DFT results

zinc beryllium palladium telluride Zn₂₃Be₈PdTe₃₂ [C2, monoclinic]; HSEsol; V/N 26 Å3/atom
CuNiVO4 [Cmcm]; r²SCAN+rVV10; B0 156 GPa
lanthanum tin oxide La₂SnO [C2/c, monoclinic], (110)-oriented surface; DFT-r2SCAN; work function Φ 3.1 eV
Fe5Pt4Au [P4/m], (111) surface; DFT-r2SCAN; work function Φ 4.5 eV